Calculated properties

At the PET-OMat-S (machine-learned potential) level, aluminum substituting for gallium in orthorhombic perovskite LaGaO3 (1 in 8) shows a substitution energy of -3.02 eV.